Formula	Space group	Theory	Result
K3NaMgCl6	R-3c	r2SCAN+rVV10	nearest neighbours (Mg–Cl) 2.51 Å; nearest neighbours (Na–Cl) 2.80 Å; nearest neighbours (K–Cl) 3.15 Å
As2 K4 Mn1 S8	P2/c	r2SCAN+rVV10	nearest neighbours (As–S) 2.13 Å; nearest neighbours (Mn–S) 2.55 Å; nearest neighbours (K–S) 3.11 Å